Calculated properties

| crystal | case | theory | remark | result |
|---|---|---|---|---|
| gas-phase dissociation SiCl3(acac) → SiCl3 + acac | acac: acetylacetonato | PBE0-D3(BJ)//ωB97X-D3(BJ) | not checked against measurements | bond dissociation energy at 0 K 3.98 eV |
| uncharged aqueous species [Ca(HPO4)(H2O)7] | dodecahedral, singlet, ligand bound by 1 phosphoryl O, protonated at phosphoryl O; ligand, in any protonation state: phosphate | B3LYP-D4/C-PCM with no outer waters | - | highest harmonic wavenumber 3852 cm-1 |
| amorphous In-Ga-Zn-O (In:Ga:Zn = 2:2:1) | In atom (bonded to 6 O; 3.80 Å from the defect) at interstitial H (charge -1; as H on metal; nearest metals In at 1.9 Å, In at 2.0 Å, In at 2.8 Å, In at 3.1 Å and In at 3.4 Å) | r²SCAN | such values missed their lab check, which had only other elements; a learned potential made the glass; usually not the lowest form at this charge | quadrupole coupling C_Q of ¹¹⁵In -179 MHz; field-gradient asymmetry η 0.45 |
| an adatom of Cl on free-standing monolayer 2H-WS2 | - | rev-vdW-DF2 | not checked against measurements | formation energy when neutral (from Cl2 gas) 0.47 eV |